harmonic transition-state theory on RPBE//rev-vdW-DF2 gives the reaction Ru(Me-amd)2(CO)2* → Ru(Me-amd)2(CO)* + CO* on Ru(10-15) precovered with 5.9 O per nm² (1.69 nm² cell, Me-amd: N,N'-dimethylacetamidinate) (remark: the layer rearranges into a higher form than its reference, and a lower one may exist; the search may have missed a lower arrangement of the layer; only an estimate, as no saddle converged; may be too fast, as any rise to the separated fragments isn't counted) a log₁₀ of the reaction probability per gas-surface collision at 300 °C, without blocking by the layer of -19.2. harmonic transition-state theory on RPBE//rev-vdW-DF2 predicts that the reaction SiHCl3* → SiCl3* + H* on Si-terminated CoSi2(111) precovered with 2.7 Me-amd per nm² (1.49 nm² cell, Me-amd: N,N'-dimethylacetamidinate) (remark: the layer has a lower arrangement that the search missed; the barrier may be too low, as DFT didn't follow the whole path; may be too fast, as any rise to the separated fragments isn't counted) has a log₁₀ of the reaction probability per gas-surface collision at 300 °C, without blocking by the layer of -15.3. harmonic transition-state theory on r2SCAN+rVV10//rev-vdW-DF2 predicts that the reaction chd* → cyclo[CH2CHCHCHCHCH]* + H* on Mo(110) precovered with 1.7 PhEt per nm² (1.75 nm² cell, PhEt: ethylbenzene, chd: 1,3-cyclohexadiene) (remark: the same calculation in rev-vdW-DF2 missed its lab check on clean surfaces' barriers; the layer rearranges into a higher form than its reference, and a lower one may exist; the search may have missed a lower arrangement of the layer; any barrier to entering the layer is left out; may be too fast, as any rise to the separated fragments isn't counted) has a log₁₀ of the reaction probability per gas-surface collision at 300 °C, without blocking by the layer of 0.0. harmonic transition-state theory on RPBE//rev-vdW-DF2 predicts that the reaction Si2H6* → SiH3SiH2* + H* on Si-terminated PtSi(011) (axes b < a < c) precovered with 3.8 CH3 per nm² (1.58 nm² cell) (remark: any barrier to entering the layer is left out) has a log₁₀ of the reaction probability per gas-surface collision at 300 °C, without blocking by the layer of -8.4. harmonic transition-state theory on optB88-vdW//rev-vdW-DF2 gives the reaction Rh(C2H4)2(acac)* → Rh(CH3C(O)CHC(CH2)O)(C2H4)2* + H* on Rh(111) precovered with 1.3 acac per nm² (1.57 nm² cell, acac: acetylacetonate) (remark: the same calculation in rev-vdW-DF2 missed its lab check on clean surfaces' barriers; any barrier to entering the layer is left out; may be too fast, as any rise to the separated fragments isn't counted) a log₁₀ of the reaction probability per gas-surface collision at 300 °C, without blocking by the layer of 0.0. harmonic transition-state theory on RPBE//rev-vdW-DF2 gives the elementary step I2* → 2 I* on the Ni/Si-terminated (111) surface of NiSi bearing 13.0 preadsorbed O per nm² (1.16 nm² cell) (remark: the layer has a lower arrangement that the search missed; the surface itself rearranges; counts from the reactant's rearranged layer; the top may be too high, as its layer is in a higher form than the reactant's; may include a further rebuilding of the surface; any barrier to entering the layer is left out; only an estimate, as no saddle converged) a log₁₀ of the reaction probability per gas-surface collision at 300 °C, without blocking by the layer of -10.4. harmonic transition-state theory on RPBE//rev-vdW-DF2 predicts that the reaction NbBr5* → NbBr4* + Br* on Si-terminated NbSi2(10-12) precovered with 7.8 Cl per nm² (1.53 nm² cell) (remark: the layer has a lower arrangement that the search missed; the surface itself rearranges; the layer rearranges into a higher form than its reference, and a lower one may exist; any barrier to entering the layer is left out; may be too fast, as any rise to the separated fragments isn't counted) has a log₁₀ of the reaction probability per gas-surface collision at 300 °C, without blocking by the layer of -21.2. harmonic transition-state theory on optB88-vdW//rev-vdW-DF2 gives SiHCl3(ads) → SiCl3(ads) + H(ads) on Si-terminated Mo3Si(110), CO-precovered at 3.0 nm⁻² (1.35 nm² cell) (remark: the same calculation in rev-vdW-DF2 missed its lab check on clean surfaces' barriers; any barrier to entering the layer is left out; may be too fast, as any rise to the separated fragments isn't counted) a log₁₀ of the reaction probability per gas-surface collision at 300 °C, without blocking by the layer of -0.1.